Calculated properties

| crystal | symmetry | case | theory | result |
|---|---|---|---|---|
| YSi2TaO8 | I-4m2 | +4.5% shear strain between [001] and [110] | HSE06@PBE | computed band gap 5.48 eV |
| Ge2CrMoTe6 | - | atomically thin sheet | PBE | unit-cell parameter a 6.961 angstrom; mean NN distance 2.622 angstrom; vertical height h between the lowest and highest atoms 3.480 angstrom |